Calculated properties

| crystal | case | theory | remark | minimum adsorbate–surface Ni–Si distance [Å] | d_min(Ni_ads-Ni_surf) [Å] | minimum adsorbate–surface Cl–Si distance [Å] | minimum adsorbate–surface Cl–Ni distance [Å] | longest nickel-chlorine bond length in the adsorbate [Å] |
|---|---|---|---|---|---|---|---|---|
| NiCl₂ on O-precovered (9.6 nm⁻²) Ni-terminated δ-Ni₂Si(100), b<a<c | 1.05 nm² cell | rev-vdW-DF2 | the surface itself rearranges; an adsorbed state may be short-lived; it may split as it lands; the layer has a lower arrangement that the search missed; may include a further rebuilding of the surface | 2.27 | 2.47 | 2.14 | 2.22 | 2.32 |